First-principles data

bare TiN(100) versus amorphous SiO2 with 4.1 OH per nm², initial uptake of Mo(C6H6)2 after the inhibitor acetylacetone (enol) (100 Pa; a layer with a one-molecule gap in each cell wherever it stays), precursor at 10 Pa / transition-state theory on optB88-vdW//r2SCAN+rVV10 (no better than guessing on published processes) (remark: r2SCAN+rVV10 missed its lab check on sticking probabilities; first steps on ideal surfaces, not a film's selectivity; one patch of a glass that a learned potential made; the limits are for a further step that takes 1 s or no time; the slab has a lower form; this approach missed its lab check on selectivity; uptake on SiO2 may be too low; uptake on TiN(100) is rough) / lower limit of log10 of the uptake rate on TiN(100) over that on SiO2 (150 °C) -16.5 / lower limit of log10 of the uptake rate on TiN(100) over that on SiO2 (250 °C) -13.6 / lower limit of log10 of the uptake rate on TiN(100) over that on SiO2 (350 °C) -11.4 / upper limit of log10 of the uptake rate on TiN(100) over that on SiO2 (150 °C) -13.2 / upper limit of log10 of the uptake rate on TiN(100) over that on SiO2 (250 °C) -7.9 / upper limit of log10 of the uptake rate on TiN(100) over that on SiO2 (350 °C) -4.3